First-principles data

| Crystal | Symmetry | Functional | Result |
|---|---|---|---|
| Na4Cd2Si3O10 | C2/c | r²SCAN | 4d orbital population per Cd atom (occupied states) 9.9; mean energy of the filled cadmium 4d states measured from the valence band edge -6.10 eV; 3p orbital population per Si atom (occupied states) 0.9; mean energy of the filled silicon 3p states measured from the valence band edge -3.87 eV; 2p orbital population per O atom (occupied states) 5.2; mean energy of the filled oxygen 2p states measured from the valence band edge -2.25 eV |
| C20H8F12N2O8Ru2 | P-1, no. 2 | r2SCAN+rVV10 | 2p orbital population per C atom (occupied states) 2.1; mean energy of the filled carbon 2p states measured from the valence band edge -6.53 eV; 2p orbital population per O atom (occupied states) 4.5; mean energy of the filled oxygen 2p states measured from the valence band edge -6.07 eV; 2p orbital population per F atom (occupied states) 4.9; mean energy of the filled fluorine 2p states measured from the valence band edge -7.52 eV |
| BaAu5In | R-3m, no. 166 | r²SCAN | 5p orbital population per In atom (occupied states) 2.5; EF-referenced center of mass of the occupied In 5p partial DOS -3.01 eV |
| C7H6Cl3NO | P2_12_12_1, no. 19 | r2SCAN+rVV10 | 2p orbital population per N atom (occupied states) 3.1; mean energy of the filled nitrogen 2p states measured from the valence band edge -5.26 eV; 3p orbital population per Cl atom (occupied states) 5.0; mean energy of the filled chlorine 3p states measured from the valence band edge -3.16 eV |